Simulation summary

Compound; Symmetry; Theory; ΔHf [eV atom⁻¹]
CdNpO6Pb2; P2_1/c; r2SCAN; -2.00